According to r2SCAN+rVV10, the etch step (*O)3SiF + HF(g) → (*O)2SiF2 + *OH (HF breaking the Si-O back bond, with a neighbouring group of the surface as the proton's relay) on α-cristobalite SiO2(101) with 4.9 NH2 per nm² (1.63 nm² cell) (remark: the surface is metastable, as it has a lower form) has a zero-point vibrational energy (ZPVE) correction to the barrier height from the adsorbed state of -0.05 eV, a ΔZPE (separated reactants → TS) of 0.03 eV, a ΔZPE for reactant adsorption of 0.08 eV and a ΔE_ZPE for forming the product from the separated reactants of 0.07 eV.
At the r2SCAN+rVV10 level, the etch step (*Ge)(*GeH)2Ge• + PF5(g) → (*Ge)(*GeH)2GeF + PF4(g) (the dangling bond taking F from PF5) on H-covered Ge(110) with one adatom bound to each topmost Ge (1.36 nm² cell) (remark: a state is metallic, and so sensitive to the k-mesh) shows a zero-point vibrational energy (ZPVE) correction to the barrier height from the adsorbed state of -0.03 eV and a ΔZPE for reactant adsorption of -0.02 eV.